First-principles data

low quartz (SiO₂), K–Al complex (Kᵢ–Al_Si), charge +1, spin 1/2, about C1 symmetry, nucleus: K with 8 O at 2.42 to 3.09 Å, part of the defect, 3.24 Å from the atom with the most spin; DD-PBE0 on HSE06 geometries (remark: HSE06, which gave the structure, may spread the hole too far); quadrupole coupling eQVzz/h of ³⁹K -5.94 MHz; net spin on the atom (in its Voronoi cell) -0.001 electrons